orthorhombic ErWB4 (#55) was studied in r2SCAN (remark: 4f levels left out), where its E_above_hull equals 0.0 meV atom⁻¹, its density ρ equals 10.47 g/cm³ and its DFT+SOC formation energy equals -0.653 eV atom⁻¹. SrCa4Se5 (C2/m) was studied in r²SCAN+rVV10, where its bulk elastic modulus equals 52 GPa.